With GGA-PBEsol, we obtain for Ca5SeS3Te [#8] (keeping the Sr5SeS3Te lattice) a static dielectric constant ε0 of 33.3.
Calculations on K3Na6AsP2 [#71] with r2SCAN meta-GGA yield a static dielectric constant ε0 of 15.1.
Calculations on KGa2F7 [#65] with r2SCAN meta-GGA yield a static dielectric constant ε0 of 13.6.
With r2SCAN meta-GGA, we obtain for NaLiAg2HfS4 [#111] (biaxial ε∥ = -2%, (001) plane) a static dielectric constant ε0 of 6.2.
With r2SCAN meta-GGA, we obtain for Be3ZnSeTe3 [#160] a static dielectric constant ε0 of 9.0.
Calculations on Ba5Sb3P [#36] with GGA-PBEsol (remark: doubtful) yield a static dielectric constant ε0 of 24.6.
With GGA-PBEsol, we obtain for CuAlSiSe4 [#82] a static dielectric constant ε0 of 10.5.
Calculations on KRbAl2Se4 [#6] (keeping the KRbAl2S4 lattice) with r2SCAN meta-GGA yield a static dielectric constant ε0 of 7.0.
With r2SCAN meta-GGA, we obtain for SrHfSi2O7 [#63] a static dielectric constant ε0 of 9.1.
Calculations on Ag4Zn2Si2Se3S5 [P1] with GGA-PBEsol (remark: doubtful) yield a static dielectric constant ε0 of 9.8.
Calculations on Ca2Y4SO7 [#160] (keeping the Ca2In4SO7 lattice) with r²SCAN+D3(BJ)-ATM yield a static dielectric constant ε0 of 13.1.
Calculations on KBiTe2 [R3m] (at 3 GPa) with r2SCAN meta-GGA yield a static dielectric constant ε0 of 26.6.
Calculations on CaMg3Ta2N6 [#1] with GGA-PBEsol yield a static dielectric constant ε0 of 10.2.
Calculations on K2SiN2 [I4/mmm] with GGA-PBEsol (remark: doubtful) yield a static dielectric constant ε0 of 7.0.
With GGA-PBEsol, we obtain for Na2LiSb [#194] (remark: doubtful) a static dielectric constant ε0 of 13.2.
Calculations on Lu4S3O4 [#38] (keeping the Y4S3O4 lattice) with GGA-PBEsol yield a static dielectric constant ε0 of 27.0.